Simulation summary

K₄Hf₅O₁₂ (P3̄m1)
functional: r2SCAN meta-GGA
compression modulus: 147 GPa

Mg3Rh3Ga (I4mm)
functional: DFT-LDA
compression modulus: 108 GPa

Y₆MoO₁₂ (R3̄)
functional: r2SCAN meta-GGA
compression modulus: 155 GPa

Ag₁₆Sn₇RuTe₈S₁₆ (P1)
functional: r2SCAN+rVV10
compression modulus: 39 GPa

YCuTeS (P21/c)
functional: r2SCAN+rVV10
compression modulus: 73 GPa

Mg₂RhIn₅ (Cmcm)
functional: r2SCAN meta-GGA
compression modulus: 58 GPa

Li2ZrO3 (C2/m)
functional: r2SCAN meta-GGA
compression modulus: 98 GPa

GdAsTe (Pnma)
functional: r2SCAN meta-GGA
compression modulus: 67 GPa

Cu₄CdZnSn₂S₈ (P4̄2m)
functional: r2SCAN meta-GGA
compression modulus: 74 GPa

Y₂InSn₃ (Amm2)
functional: r2SCAN meta-GGA
compression modulus: 61 GPa

Sc₅Rh₂Ga₄ (Pbam)
functional: r2SCAN meta-GGA
compression modulus: 97 GPa

TlAgCdTe3 (Cm)
functional: r2SCAN+rVV10
compression modulus: 41 GPa